Simulation summary

bare silicon (001) surface with a 2×1 reconstruction, band of the rock of SiH3 bonded to Ge (2 modes per cell) at the reacting site after the step SiH4(g) → SiH3* + H* (at neighbouring atoms of two dimers in one row (bare Si and bare Ge)), lateral cell size 2.4 nm² by GGA-PBEsol (remark: the product may have lower forms) → intensity-weighted mean harmonic frequency 481 1/cm
low-cristobalite SiO2(101) (single-silanol coverage: 4.9 nm⁻²), band of the bend of CH bonded to two C and Ru (mixed with the C-C stretch of CH bonded to two C and Ru; the highest in wavenumber of 5 such; 2 modes per cell) at the reacting site after the step O-H* + RuCp2 → O-Ru(C5H5)* + CpH, lateral cell size 1.6 nm² by GGA-PBEsol (remark: such values missed their lab check in r2SCAN+rVV10; the product may have lower forms) → intensity-weighted mean harmonic frequency 1378 1/cm
4H-silicon carbide, defect pair of hydrogen at an interstitial site and a native carbon interstitial, 4H polytype, charge 0, Cs symmetry, local vibrational mode: the highest of 7, mainly a stretch of C-H by HSE06 at r2SCAN's lattice → harm. freq. 2939 1/cm
HfO2(-111) (monoclinic, hydroxylated, terminal OH 2.3/nm², bridging OH 2.3/nm²), band of the symmetric C-H stretch of CH3 bonded to O (3 modes per cell) at the reacting site after the step O-H* + Hf(OMe)4 → O-Hf(OMe)3* + MeOH, lateral cell size 1.3 nm² by rev-vdW-DF2 (remark: such values missed their lab check in r2SCAN+rVV10; the product may have lower forms) → intensity-weighted mean harmonic frequency 2907 1/cm
gaseous CrI3⁻, quintet, anion of: chromium triiodide by ωB97X-D3(BJ) → harmonic frequency ω_1 (of 6 modes, lowest first) 30 1/cm, harmonic frequency ω_2 (of 6 modes, lowest first) 42 1/cm, harmonic frequency ω_3 (of 6 modes, lowest first) 80 1/cm, harmonic frequency ω_4 (of 6 modes, lowest first) 134 1/cm, harmonic frequency ω_5 (of 6 modes, lowest first) 266 1/cm, harmonic frequency ω_6 (of 6 modes, lowest first) 289 1/cm
β-silicon nitride, defect pair of hydrogen at an interstitial site and carbon at the silicon position, charge -3, C1 symmetry, local vibrational mode: the 2nd highest of 3 found about its light atoms, a bend or wag of H across its bond to C by r²SCAN (remark: further local modes may be missing) → harm. freq. 1428 1/cm